DFT results

rock-salt NbC, sheared by +1.8% between the [110] and [001] axes
functional: PBEsol
mean density of states in a window of roughly ±0.2 eV centred on E_F: 0.360 states/eV per atom
average electron speed at the Fermi level: 8.124 10⁵ m/s
ΔE vs. the undeformed cell: 1.824 meV/atom
tangential stress: 3.096 GPa

MgY₂Cu (space group P4/mmm, tetragonal)
functional: optB88-vdW
mean density of states in a window of roughly ±0.2 eV centred on E_F: 1.056 states/eV per atom
average electron speed at the Fermi level: 2.735 10⁵ m/s